Simulation summary

Q: What does r²SCAN give for neutral V$_{\mathrm{Ru}}$ in marcasite-type ruthenium dinitride (in the ruthenium-rich limit)?
A: The ΔE$_{f}$ is 1.6 eV.

Q: What does r²SCAN give for neutral V$_{\mathrm{Ta}}$ in Ta$_{4}$Ni$_{2}$N (#227) (Wyckoff site 48f, x = 0.44, y = 0.12, z = 0.12, Ta-rich chemical potential)?
A: The ΔE$_{f}$ is 3.5 eV.

Q: What does r²SCAN give for the point defect V_Ni (q = 0) in TmNi2P2 (I4/mmm) (Ni-rich conditions)?
A: The ΔE$_{f}$ is 0.7 eV.

Task: estimate the r²SCAN result for neutral V$_{\mathrm{Ca}}$ in CaAuIn (#62) (in the calcium-rich limit).
Answer: ΔE$_{f}$ 2.5 eV

Q: What does r²SCAN give for a neutral O vacancy in CaZn7O8 (P3m1) (site 3d at 0.82 0.18 0.87, O-rich)?
A: The ΔE$_{f}$ is 4.2 eV.

Q: What does r²SCAN give for neutral V$_{\mathrm{Ni}}$ in Mg$_{3}$Ni$_{20}$B$_{6}$ (#225) (Wyckoff site 32f, x = 0.39, y = 0.39, z = 0.39, Ni-rich chemical potential)?
A: The ΔE$_{f}$ is 1.4 eV.

Q: What does r²SCAN give for neutral V$_{\mathrm{Si}}$ in NiPtSi$_{2}$ (#11) (2e site (0.16, 0.25, 0.92), under Si-rich conditions)?
A: The ΔE$_{f}$ is 1.1 eV.

Task: estimate the r²SCAN+rVV10 result for neutral V$_{\mathrm{Se}}$ in SbSiSe$_{3}$ (#148) (in the selenium-rich limit).
Answer: ΔE$_{f}$ 2.1 eV

Q: What does r²SCAN give for neutral V$_{\mathrm{Se}}$ in Ca$_{2}$AgFeO$_{3}$Se (#129) (in the selenium-rich limit) (remark: Another defect let the crystal relax to a form that is 8 meV per atom lower, so the crystal is unstable at 0 K, and these numbers are for the undistorted form)?
A: The ΔE$_{f}$ is 2.1 eV.

Q: What does r²SCAN give for neutral V$_{\mathrm{Re}}$ in GdRe$_{4}$Si$_{2}$ (#58) (4g site at (0.15, 0.39, 0), under Re-rich conditions)?
A: The ΔE$_{f}$ is 2.9 eV.

Q: What does r²SCAN give for a neutral Ga vacancy in SrPd5Ga2 (Immm) (Ga-rich)?
A: The ΔE$_{f}$ is 2.2 eV.

Task: estimate the r²SCAN+rVV10 result for neutral V$_{\mathrm{Bi}}$ in Bi$_{2}$GeS$_{4}$ (#166) (in the bismuth-rich limit).
Answer: ΔE$_{f}$ 2.5 eV

Task: estimate the r²SCAN result for neutral V$_{\mathrm{Ga}}$ in Mg$_{6}$GaO$_{8}$ (#225) (in the gallium-rich limit).
Answer: ΔE$_{f}$ 7.9 eV

Q: What does r²SCAN give for a neutral Mg vacancy in Ce6Mg23As (Fm-3m) (site 4a at 0 0 0, Mg-rich)?
A: The ΔE$_{f}$ is 1.0 eV.

Task: estimate the r²SCAN result for neutral V$_{\mathrm{Y}}$ in perovskite yttrium scandate (in the yttrium-rich limit).
Answer: ΔE$_{f}$ 12.9 eV

Q: What does r²SCAN+rVV10 give for neutral V$_{\mathrm{Te}}$ in BiSiTe$_{3}$ (#162) (in the tellurium-rich limit)?
A: The ΔE$_{f}$ is 1.9 eV.

Q: What does r²SCAN give for neutral V$_{\mathrm{Ca}}$ in Ca$_{2}$CuFeO$_{3}$S (#129) (Wyckoff 2c, x = 0.25, y = 0.25, z = 0.41, calcium-rich)?
A: The ΔE$_{f}$ is 4.3 eV.

Task: estimate the r²SCAN+rVV10 result for neutral V$_{\mathrm{Cs}}$ in CsEuSiS$_{4}$ (#19) (in the cesium-rich limit).
Answer: ΔE$_{f}$ 4.7 eV

Task: estimate the r²SCAN result for neutral V$_{\mathrm{O}}$ in hexagonal delafossite YCuO$_{2}$ (in the oxygen-rich limit).
Answer: ΔE$_{f}$ 5.6 eV

Q: What does r²SCAN+rVV10 give for neutral V$_{\mathrm{Al}}$ in Ag$_{2}$GaAlTe$_{4}$ (#82) (in the aluminum-rich limit)?
A: The ΔE$_{f}$ is 3.0 eV.

Q: What does r²SCAN give for neutral V$_{\mathrm{O}}$ in GeSi$_{3}$O$_{8}$ (#154) (Wyckoff 6c, x = 0.06, y = 0.85, z = 0.56, oxygen-rich)?
A: The ΔE$_{f}$ is 4.3 eV.

Q: What does r²SCAN give for a neutral Pd vacancy in Ca3Pd (Pnma) (Pd-rich)?
A: The ΔE$_{f}$ is 1.9 eV.

Task: estimate the r²SCAN result for neutral V$_{\mathrm{Cu}}$ in CaCu$_{4}$Al$_{8}$ (#139) (in the copper-rich limit).
Answer: ΔE$_{f}$ 1.1 eV

Q: What does r²SCAN+rVV10 give for neutral V$_{\mathrm{Ge}}$ in GeSbTe$_{3}$ (#148) (in the germanium-rich limit)?
A: The ΔE$_{f}$ is 0.6 eV.